When the orthorhombic NiSi (100) surface (space group Pnma) (MnP-type structure, axes b < a < c, 15.3 Å slab, with a stepped cut in a cell of 6.49 × 6.49 Å at 118°, on one of the slab's two faces, for the Ni atom 0.43 Å below the outermost atom) is calculated with r²SCAN (remark: may depend on the slab's thickness), the QTAIM atomic charge is -0.31 e and the shortest nickel-silicon distance is 2.246 Å.
When the (100) surface of C (space group Fd-3m) (19.6 Å slab, cut between atomic planes 0.89 Å apart, reconstructed in a cell of 2.52 × 5.03 Å, for the outermost C atom) is calculated with r²SCAN, the QTAIM atomic charge is -0.05 e.
We ran r²SCAN on the cubic InAs (111) surface (space group F-43m) (21.2 Å thick slab, stepped cut, 8.64 × 8.64 Å surface cell, γ = 60°, As atom 1.35 Å below the topmost atom on one of the two faces) (remark: may depend on the slab's thickness) and found that its QTAIM atomic charge is -0.81 e and its shortest arsenic-indium distance is 2.682 Å.
When the orthorhombic PdSi (001) surface (space group Pnma) (MnP-type structure, axes b < a < c, 18.4 Å slab, with a stepped cut in a cell of 6.56 × 6.56 Å at 116°, for the Pd atom 1.78 Å below the outermost atom) is calculated with r²SCAN, the QTAIM atomic charge is -0.55 e and the shortest palladium-silicon distance is 2.357 Å.